DFT results

Calculations on CrB-type scandium monosilicide with PBEsol + Boltzmann transport (remark: the same calculation in r2SCAN missed its lab check) yield a phonon-limited resistivity at 673 K (along a) of 111 μΩ cm, a phonon-limited resistivity at 673 K (along b) of 71.4 μΩ cm, a phonon-limited resistivity at 673 K (along c) of 21.2 μΩ cm and a phonon-limited resistivity at 673 K (averaged over directions) of 42.7 μΩ cm. With r²SCAN + Boltzmann transport, we obtain for Mg2Cu (Fddd) (with a the shortest axis and c the longest) (remark: this method missed its lab check) a phonon-limited resistivity at 673 K (along a) of 12.9 μΩ cm, a phonon-limited resistivity at 673 K (along b) of 15.9 μΩ cm, a phonon-limited resistivity at 673 K (along c) of 17.6 μΩ cm and a phonon-limited resistivity at 673 K (averaged over directions) of 15.2 μΩ cm. With RPBE + Boltzmann transport, we obtain for Ni2Ga3 (P-3m1) (remark: the same calculation in r2SCAN missed its lab check) a phonon-limited resistivity at 673 K (along a) of 18.5 μΩ cm, a phonon-limited resistivity at 673 K (along c) of 27.8 μΩ cm and a phonon-limited resistivity at 673 K (averaged over directions) of 20.8 μΩ cm. With RPBE + Boltzmann transport, we obtain for PdCd (P4/mmm) (remark: the same calculation in r2SCAN missed its lab check) a phonon-limited resistivity at 673 K (along a) of 11.7 μΩ cm, a phonon-limited resistivity at 673 K (along c) of 5.92 μΩ cm and a phonon-limited resistivity at 673 K (averaged over directions) of 8.84 μΩ cm. Calculations on Al5Mo (No. 167) with r²SCAN with spin–orbit coupling + Boltzmann transport (remark: the same calculation in r2SCAN missed its lab check) yield a phonon-limited resistivity at 673 K (along a) of 47.6 μΩ cm, a phonon-limited resistivity at 673 K (along c) of 47.3 μΩ cm and a phonon-limited resistivity at 673 K (averaged over directions) of 47.5 μΩ cm. With r²SCAN + Boltzmann transport, we obtain for Ni3Sn (No. 59) (with lattice parameters ordered a < b) (remark: this method missed its lab check) a phonon-limited resistivity at 673 K (along a) of 16.7 μΩ cm, a phonon-limited resistivity at 673 K (along b) of 22.7 μΩ cm, a phonon-limited resistivity at 673 K (along c) of 18.3 μΩ cm and a phonon-limited resistivity at 673 K (averaged over directions) of 18.9 μΩ cm. Calculations on YNi2Ge2 (I4/mmm) with RPBE + Boltzmann transport (remark: the same calculation in r2SCAN missed its lab check) yield a phonon-limited resistivity at 673 K (along a) of 72.3 μΩ cm, a phonon-limited resistivity at 673 K (along c) of 37.5 μΩ cm and a phonon-limited resistivity at 673 K (averaged over directions) of 55.2 μΩ cm. With PBEsol + Boltzmann transport, we obtain for YCu2Si2 (I4/mmm) (remark: the same calculation in r2SCAN missed its lab check) a phonon-limited resistivity at 673 K (along a) of 23.0 μΩ cm, a phonon-limited resistivity at 673 K (along c) of 21.9 μΩ cm and a phonon-limited resistivity at 673 K (averaged over directions) of 22.6 μΩ cm. With r²SCAN with spin–orbit coupling + Boltzmann transport, we obtain for CaPd5 (P6/mmm) (remark: the same calculation in r2SCAN missed its lab check) a phonon-limited resistivity at 673 K (along a) of 54.7 μΩ cm, a phonon-limited resistivity at 673 K (along c) of 40.1 μΩ cm and a phonon-limited resistivity at 673 K (averaged over directions) of 48.8 μΩ cm. With RPBE + Boltzmann transport, we obtain for TiPt8 (No. 139) (remark: the same calculation in r2SCAN missed its lab check) a phonon-limited resistivity at 673 K (along a) of 29.4 μΩ cm, a phonon-limited resistivity at 673 K (along c) of 26.4 μΩ cm and a phonon-limited resistivity at 673 K (averaged over directions) of 28.4 μΩ cm. With r²SCAN + Boltzmann transport, we obtain for CrB-type calcium monosilicide (remark: this method missed its lab check) a phonon-limited resistivity at 673 K (along a) of 95.1 μΩ cm, a phonon-limited resistivity at 673 K (along b) of 171 μΩ cm, a phonon-limited resistivity at 673 K (along c) of 58.7 μΩ cm and a phonon-limited resistivity at 673 K (averaged over directions) of 89.9 μΩ cm. With RPBE + Boltzmann transport, we obtain for YCo2Si2 (No. 139) (remark: the same calculation in r2SCAN missed its lab check) a phonon-limited resistivity at 673 K (along a) of 48.9 μΩ cm, a phonon-limited resistivity at 673 K (along c) of 25.7 μΩ cm and a phonon-limited resistivity at 673 K (averaged over directions) of 37.6 μΩ cm. With PBEsol + Boltzmann transport, we obtain for RhB (P63/mmc) (remark: the same calculation in r2SCAN missed its lab check) a phonon-limited resistivity at 673 K (along a) of 22.4 μΩ cm, a phonon-limited resistivity at 673 K (along c) of 14.0 μΩ cm and a phonon-limited resistivity at 673 K (averaged over directions) of 18.6 μΩ cm. With RPBE + Boltzmann transport, we obtain for MgAlSi (Pnma) (remark: the same calculation in r2SCAN missed its lab check) a phonon-limited resistivity at 673 K (along a) of 76.7 μΩ cm, a phonon-limited resistivity at 673 K (along b) of 20.9 μΩ cm, a phonon-limited resistivity at 673 K (along c) of 27.1 μΩ cm and a phonon-limited resistivity at 673 K (averaged over directions) of 30.7 μΩ cm. With r²SCAN + Boltzmann transport, we obtain for Al6Re (No. 63) (remark: this method missed its lab check) a phonon-limited resistivity at 673 K (along a) of 190 μΩ cm, a phonon-limited resistivity at 673 K (along b) of 94.5 μΩ cm, a phonon-limited resistivity at 673 K (along c) of 107 μΩ cm and a phonon-limited resistivity at 673 K (averaged over directions) of 119 μΩ cm. Calculations on MgAl2 (I41/amd) with r²SCAN + Boltzmann transport (remark: this method missed its lab check) yield a phonon-limited resistivity at 673 K (along a) of 13.2 μΩ cm, a phonon-limited resistivity at 673 K (along c) of 15.8 μΩ cm and a phonon-limited resistivity at 673 K (averaged over directions) of 14.0 μΩ cm.